DFT results

| compound | system | method | remark | ¹¹⁵In quadrupole coupling C_Q (eQV_zz/h) [MHz] |
|---|---|---|---|---|
| glassy In2O3 | In atom (bonded to 5 O; to 4 O without the defect; 3.29 Å from the defect) at interstitial H (charge +1; as a hydroxyl; nearest metals In at 2.6 Å, In at 2.8 Å, In at 2.9 Å, In at 3.2 Å and In at 3.3 Å) | HSE06 on r2SCAN geometries | such values missed their lab check, which had only other elements; a learned potential made the glass; the sign means little, as η is near 1 | 180 |